YMg5Pt (Cmcm, no. 63)
functional: DFT (r2SCAN)
mean atoms-in-molecules (AIM) charge on Y: 1.54 e
mean atoms-in-molecules (AIM) charge on Mg: 0.52 e
mean atoms-in-molecules (AIM) charge on Pt: -4.13 e

MnGa2I2Br6 (C2/m, no. 12)
functional: r2SCAN+U+rVV10 shifted to the HSE06 gap
direct absorption edge (α = 1 μm⁻¹): 3.99 eV
calculated onset energy in excess of the band gap Eg: 0.34 eV
direct absorption edge (α = 10 μm⁻¹): 4.67 eV
direct absorption coefficient at 589 nm: 0.00 per μm
ideal PCE at 0.5 μm absorber thickness (direct transitions only): 0.1 %

YScAuZn (F-43m)
functional: DFT (r2SCAN)
volume-specific absorption cross-section σ_abs/V of a small sphere in H₂O (400–700 nm): 21 μm²/μm³
volume-specific absorption cross-section σ_abs/V of a small sphere in H₂O (700–1350 nm): 9.5 μm²/μm³

RbInZrF6 (P-31c, no. 163)
functional: DFT (r2SCAN)
electron effective mass mn* (density of states): 1.2 m0
electron effective density of states (Nc) at 300 K: 3.4e+19 per cm³
energy difference between the first and second conduction bands: 1.93 eV
effective mass (holes): 1.2 m0
density-of-states mass md* for holes: 1.5 m0
valence band effective density of states Nv at 300 K: 4.6e+19 per cm³

Mn5Rh6Sb (Immm, no. 71)
functional: DFT (r2SCAN)
magnitude of the spin contribution to the manganese magnetic moment in the presence of SOC: 3.89 μ_B
magnitude of the spin contribution to the rhodium magnetic moment in the presence of SOC: 0.51 μ_B
net spin magnetic moment including spin–orbit interaction: 22.49 μB per formula unit

Rb2NaGaF6 (Fm-3m)
functional: DFT (r2SCAN)
electron effective mass mn* (density of states): 0.53 m0
electron effective density of states (Nc) at 300 K: 9.6e+18 per cm³
energy difference between the first and second conduction bands: 3.18 eV
effective mass (holes): 6.8 m0
density-of-states mass md* for holes: 20 m0
valence band effective density of states Nv at 300 K: 2.2e+21 per cm³

LaCuPO (P4/nmm)
functional: DFT (r2SCAN)
remark: metallic, and in good metals electrons carry most of the heat
Pugh's ductility index (B/G): 1.87
longitudinal speed of sound: 5.09 km/s
shear wave velocity: 2.84 km/s
average sound velocity: 3.17 km/s
Debye temperature: 366 K
minimum lattice contribution to the thermal conductivity: 0.90 W m⁻¹ K⁻¹

Eu3Ga5 (Cmcm)
functional: DFT (r2SCAN)
L*: 78
a* coordinate in CIELAB color space: -1
b* value: -2
C* value in CIELAB color space: 2